When a neutral Pt vacancy (V_Pt) in monoclinic Y3Pt4Ge4 (space group #12) (33-atom supercell, elemental reference states) is calculated with GGA-PBEsol, the formation energy is 1.89 eV.

When the (100) surface of Ni6SiS2 (space group I4mm) (3.5 Å film) is calculated with HISS, the calculated band gap is 0.00 eV.

We ran r²SCAN on monoclinic Ag2Ta2Se5S (space group #8) and found that its formation energy is -0.63 eV per atom.

We ran r²SCAN on monoclinic BaMn3O6 (space group #12) (remark: not the ground state) and found that its lattice constant a is 20.76 Å, its lattice constant b is 3.971 Å and its lattice constant c is 5.664 Å.